{"formula": "La3Ni4O12", "sg": "R-3c", "xc": "r2SCAN", "maximum local magnetic moment [Bohr magnetons]": 0.55, "saturation magnetisation μ_0M_s [T]": 0.05, "absolute value of the spin polarization at E_F [%]": 100, "energy of the lowest non-ferromagnetic order relative to the ferromagnetic state [meV per magnetic atom]": 13}